Simulation summary

According to HSE06, neutral Po_i in RbIrPoO6 in P312 (supercell size: 27 atoms, reference: pure elements) (remark: doubtful: it includes the strain energy of another functional's geometry) has an E_form of 1.60 eV.